Calculated properties

subsurface interstitial H under the Rh(110) surface, 1.6 H atoms/nm², most stable site up to 2.15 Å deep by rev-vdW-DF2 => largest host-lattice atomic displacement u$_{max}$ 0.12 Å, host-lattice strain energy 0.16 eV
hydrogen interstitial in the subsurface region of θ-CuAl$_{2}$(001) (Al-terminated), 7 H adatoms per cell (9.6 nm⁻²), the most weakly bound one moved to its preferred site between 2.15 and 5 Å deep while the rest remain adsorbed by rev-vdW-DF2 => maximum displacement d$_{max}$ of any host atom in response to all H in the supercell 0.68 Å, lattice distortion energy of the host per cell, induced by all H atoms together 1.30 eV
O adatom on the Si-terminated CoSi$_{2}$(111) surface, O adlayer at 10.1 at./nm² (5 at./cell), energetically preferred site of the most weakly held atom, rest of the layer still on the surface by rev-vdW-DF2 (remark: the layer reconstructs the surface, and other reconstructions may be lower; metastable, as a structure with a displaced host atom lies lower) => maximum displacement d$_{max}$ of any host atom in response to all O in the supercell 2.38 Å, lattice distortion energy of the host per cell, induced by all O atoms together 3.68 eV